DFT results

At the the bands' velocities (r2SCAN, with PBEsol's spin-orbit correction) level, Rb2Au5In8 (P-3m1) (spin-orbit: if heavy) shows a plasma energy in r2SCAN, with any correction for spin-orbit coupling of 3.63 eV.

According to r2SCAN, harmonic, RuZn5 (Immm) (element: Zn) has a root-mean-square displacement of Zn along one axis at 298 K by r2SCAN of 0.096 Å.

At the DFT (r2SCAN) level, RbAg2Au3 (Cmmm) shows a phonon-limited resistivity at 300 K of 11.8 μΩ cm.

According to isotropic Eliashberg theory in r2SCAN, Ti3VSi4 (Pm) has a superconducting temperature by isotropic Eliashberg theory in r2SCAN of 0.0 K.

At the DFT (r2SCAN) level, the (11-23) surface of W2ReC3 (R32) shows a surface energy of 3.82 J/m².

At the perturbation theory (r2SCAN) level, MgCd3Sb8 (C222) (temperature: 600, bands: hse06, carriers: holes, doping: 19) shows an electronic permittivity, as AMSET was given it of 16.5.

At the Boltzmann equation in r2SCAN level, Cs4ZnSnBi2Te2 (Pccm) (temperature: 300) shows a mean lattice thermal conductivity in r2SCAN at 300 K of 0.40 W/(m K), a lattice thermal conductivity in its worst direction at 300 K by the Boltzmann equation in r2SCAN of 0.22 W/(m K), a ratio of the best direction's lattice thermal conductivity to the worst's at 300 K by the Boltzmann equation in r2SCAN of 2.98, a mean width of the phonons, as a share of their frequency, at 300 K by the Boltzmann equation in r2SCAN of 4.92 % and a share of the lattice thermal conductivity that is tunnelling between modes at 300 K by the Boltzmann equation in r2SCAN of 17.38 %.

According to Boltzmann equation in r2SCAN, with Y's mass set to 200, YSi8O (R-3m) (temperature: 300, mass of: Y, mass: 200.0) has a mean lattice thermal conductivity at 300 K by the Boltzmann equation in r2SCAN, with one element's mass changed of 27.99 W/(m K), a lattice thermal conductivity in its best direction at 300 K by the Boltzmann equation in r2SCAN, with one element's mass changed of 37.93 W/(m K), a lattice thermal conductivity in its worst direction at 300 K by the Boltzmann equation in r2SCAN, with one element's mass changed of 8.10 W/(m K), a ratio of the best direction's lattice thermal conductivity to the worst's at 300 K by the Boltzmann equation in r2SCAN, with one element's mass changed of 4.68, a mean lattice thermal conductivity with one isotope of each element at 300 K by the Boltzmann equation in r2SCAN, with one element's mass changed of 29.27 W/(m K) and a mean width of the phonons, as a share of their frequency, at 300 K by the Boltzmann equation in r2SCAN, with one element's mass changed of 0.55 %.